* eta-Fe3Nb3N: DFT-r2SCAN shear modulus 116 GPa, Young modulus 295 GPa
* Ti15YO24 (space group R-3, #148): r²SCAN+U shear modulus 69 GPa, Young modulus 184 GPa
* BeAl2TiO6 (space group Pnma): r²SCAN+U shear modulus 140 GPa, Young modulus 350 GPa
* Fe2Si4O11 (space group P-1, #2): r²SCAN+U+rVV10 shear modulus 33 GPa, Young modulus 84 GPa